clean TiN(100), reaction [C2H5O]* + Mo(cht)(CO)3 → [C2H5O]Mo(cht)(CO)2* + CO (Mo(cht)(CO)3 = tricarbonyl(cycloheptatriene)molybdenum) at a full inhibitor layer of ethanol (bound by EtOH → C2H5O* + ½ H2; 6.7 per nm²), simulation cell cross-section 1.78 nm² by optB88-vdW//r2SCAN+rVV10 (remark: not checked against measurements; from a constrained structure, not a true saddle; its electronic state is in doubt) → surface reaction barrier starting from the adsorbed state 4.90 eV
a-HfO2 slab with 6.7 surface OH per nm², reaction O-H* + HfCpCl3 → O-Hf(C5H5)Cl2* + HCl (HfCpCl3 = trichloro(cyclopentadienyl)hafnium) at a full inhibitor layer of acetylacetone (enol) (bound by Hacac + OH* → C5H7O2* + H2O; 3.3 per nm²), less one molecule per cell,, simulation cell cross-section 1.19 nm² by rev-vdW-DF2//r2SCAN+rVV10 (remark: not checked against measurements; from a constrained structure, not a true saddle; one patch of a glass that a learned potential made; the inhibitors move aside, over an unknown barrier; the true top may be higher) → apparent activation energy relative to the separated reactants 0.64 eV, surface reaction barrier starting from the adsorbed state 1.08 eV, shift of the transition-state energy by the inhibitor, inhibited less uninhibited surface, each at its best site 1.60 eV
bare Ru(0001), reaction Si(OH)(OtBu)3 → C12H27O4Si* + H* (by O-H scission; Si(OH)(OtBu)3 = tris(tert-butoxy)(hydroxy)silane) at a full inhibitor layer of aniline (bound by aniline → C6H6N* + ½ H2; 1.9 per nm²), less one molecule per cell,, 1.57 nm² cell by rev-vdW-DF2//r2SCAN+rVV10 (remark: not checked against measurements; other bonds change too) → ΔE_rxn (separated reactants → adsorbed products) -1.79 eV
bare Cu(111), reaction C12H28NSi* + H2 → SiMe2(nOct)(NMe2) + H* at a full inhibitor layer of (dimethylamino)dimethyl(octyl)silane (bound by SiMe2(nOct)(NMe2) → SiC12H28N* + ½ H2; 1.3 per nm²), 1.48 nm² cell by RPBE//r2SCAN+rVV10 (remark: r2SCAN+rVV10 missed its lab check on layers' densities and losses) → ΔE_rxn (separated reactants → adsorbed products) -0.98 eV, reaction energy between isolated reactants and isolated products -2.41 eV, energy of desorption of the volatile product -1.43 eV